DFT results

At the r²SCAN+rVV10 level, K2PdSeS in C2/m shows a lowest Γ-point optical vibrational wavenumber of 65 cm⁻¹ and an ω_max(Γ) with LO–TO splitting of 321 cm⁻¹.